Simulation summary

PBEsol run on MnP in Pnma, orthorhombic, (001) slab, t_film = 11.6 Å finished: WF = 4.96 eV
BLYP run on BLi2Pt3 in P4332, cubic, (001) slab, t_film = 6.8 Å finished: WF = 4.05 eV
LDA run on CoGeMn in P63/mmc, hexagonal, (11-20) slab, t_film = 4.0 Å finished: WF = 4.47 eV
PBEsol run on FeB-type HfSi, (001) slab, t_film = 7.8 Å finished: WF = 4.09 eV